First-principles data

At the HSE06 with spin-orbit coupling level, Bi(OH)Te·2H2O in Cm shows a HSE06 Rashba fraction of the VBM spin texture of 55 %. At the HSE06 with spin-orbit coupling level, Bi$_2$PTe$_3$IBr$_2$ in P31m, #157 shows a HSE06 Rashba fraction of the VBM spin texture of 100 %.